Simulation summary

cubic ZnS(110)/tetragonal CuGaS2(110) | r2SCAN+rVV10 with HSE06 band edges | barrier height for holes going from ZnS to CuGaS2: -0.915 eV | barrier height for electrons going from CuGaS2 to ZnS: 0.306 eV